Calculated properties

fluorinated α-Al2O3(0001), with 5.1 terminal F and 5.1 bridging F per nm², etch step *AlF2 + HF(g) → *AlF2-F + H (on 1 O) (HF splitting its H-F bond), 1.37 nm² cell
functional: r²SCAN+rVV10
Al-F distance at the transition state (a bond that the reaction forms): 2.04 Å
fluorine–hydrogen separation in the transition state for the bond that breaks: 0.95 angstrom
lower-bound value of the transition structure's imaginary frequency: 280 cm^-1